Computed values

crystal	symmetry	case	functional	remark	log10 of the vacancies per host atom needed to trap half of the Ar (100 °C)	log10 of the vacancies per host atom needed to trap half of the Ar (400 °C)	log10 of the vacancies per host atom needed to trap half of the Ar (800 °C)
ScAl	Pm-3m	V_Al–Ar complex	RPBE on rescaled r2SCAN geometries	not checked against measurements	-44.7	-25.3	-16.3